## LaMn2O5(OH) (Cm)
r2SCAN+rVV10 results
formation energy per atom: -2.39 eV atom⁻¹

## Be3P2 (Ia-3)
r2SCAN+rVV10 results
formation energy per atom: -0.30 eV atom⁻¹

## Li3MnCrO5 (C2/m, no. 12)
r2SCAN+U results
formation energy per atom: -2.27 eV atom⁻¹

## CsSmSe2 (P6_3/mmc, no. 194)
r²SCAN results
formation energy per atom: -2.02 eV atom⁻¹

## Ti2InC MAX phase
r²SCAN results
formation energy per atom: -0.79 eV atom⁻¹

## KSrOsTcO6 (F-43m, no. 216)
r²SCAN results
formation energy per atom: -1.94 eV atom⁻¹

## ScUO4 (I41/amd)
PBEsol results
formation energy per atom: -3.39 eV atom⁻¹

## Hf2IBr3 (Cm)
r2SCAN+rVV10 results
formation energy per atom: -1.19 eV atom⁻¹

## PtI3Cl (Cc, no. 9)
r²SCAN results
formation energy per atom: -0.28 eV atom⁻¹

## BaTeS3 (Pnma, no. 62)
r²SCAN results
formation energy per atom: -1.07 eV atom⁻¹

## Lu5Al3O12 (Ia-3d, no. 230)
HSE06 results
formation energy per atom: -3.46 eV atom⁻¹

## NiTeSe (P3m1, no. 156)
r2SCAN+rVV10 results
formation energy per atom: -0.29 eV atom⁻¹

## HoHg2 (P-62m)
PBEsol results
formation energy per atom: -0.54 eV atom⁻¹

## Ag3Fe(AsO4)2 (C2/m, no. 12)
r2SCAN+U results
formation energy per atom: -1.13 eV atom⁻¹

## La2NiAu (P2_1/m, no. 11)
r²SCAN results
formation energy per atom: -0.55 eV atom⁻¹

## CuO (Cccm)
PBEsol results
formation energy per atom: -0.52 eV atom⁻¹
measured: CuO (monoclinic, C2/c): formation enthalpy -156 kJ/mol